{"compound": "ordered K0.5Rb0.5LiCdO2", "space_group": "Cm, no. 8", "method": "hybrid DFT (HSE06)", "remark": "doubtful: it includes the strain energy of another functional's geometry", "ΔE_mix vs. P3m1 RbLiCdO2 and P3m1 KLiCdO2 [meV/atom]": 3.946}